Simulation summary

| Formula | Symmetry | Theory | Result |
|---|---|---|---|
| Ga3Al2As5 | R3m | DFT (r2SCAN) | electron effective mass 0.08 electron masses |
| lead mercury iodide (Pb2HgI6) | #156 | rev-vdW-DF2 | formation energy -0.8 eV per atom |